First-principles data

| compound | symmetry | system | functional | remark | energy of formation [eV/atom] | experiment |
|---|---|---|---|---|---|---|
| monoclinic Li3AgH4Se4 | P2, no. 3 | - | r2SCAN | - | -0.57 | - |
| Zr2WAu | P4/mmm | - | RPA@r2SCAN | - | -0.22 | - |
| A15 V3Sn | Pm-3n, no. 223 | - | SevenNet-0 (machine-learned potential) | - | -0.06 | formation enthalpy = -66.9 kJ/mol (cubic, 298 K) |
| cubic PtGe2 | Fm-3m, no. 225 | - | HSE06 | doubtful: it includes the strain energy of another functional's geometry | -0.37 | - |
| monoclinic CoAgCu4 | C2/m, no. 12 | 2/2 SL | PBEsol | - | 0.18 | - |
| orthorhombic Co2NiCuAl2In2 | Pmm2, no. 25 | 1/1 SL | PBEsol | - | -0.16 | - |
| BaSrZn4Bi4 | P4/mmm | 1 + 1 superlattice | HSE06 | doubtful: it includes the strain energy of another functional's geometry | -0.40 | - |
| tetragonal CoSnPb | P4/mbm, no. 127 | 1/1 SL | SevenNet-0 (machine-learned potential) | - | 0.04 | - |